DFT results

Compound	Functional	Remark	Result
Si (100) (Fd-3m) deposited on Ca₃WO₆ (010) (P2₁/c), coincidence cell 3	r2SCAN+rVV10	-	work of separation 1.60 J/m²; shortest distance across 1.65 Å; interface dipole 1.99 eV
Fm-3m CaO(100) on Fm-3m BaSe(100)	r2SCAN+rVV10	-	work of separation 0.476 J/m²; shortest distance across 2.87 Å; interface dipole -0.967 eV
Al (110) (Fm-3m) deposited on BaGeF₆ (11-20) (R-3m), coincidence cell 3	r2SCAN+rVV10	this method failed a lab check: work of separation	work of separation 0.301 J/m²
Im-3m Mo(110) on Pm-3m LuPd(110)	r2SCAN+rVV10	-	work of separation 3.31 J/m²; shortest distance across 2.64 Å; contact potential 1.11 eV